## GaSb (110) surface, otherwise clean, reaction C(CH3)3* → H* + CH2C(CH3)2(g) (β-hydride elimination; the group's β H atom goes to a surface Sb atom that is bonded to its site) at two bonded surface atoms (Ga-C(CH3)3 and bare Sb), 1.58 nm² surface cell
r2SCAN+rVV10 results
new H-Sb bond length in the product: 1.71 angstrom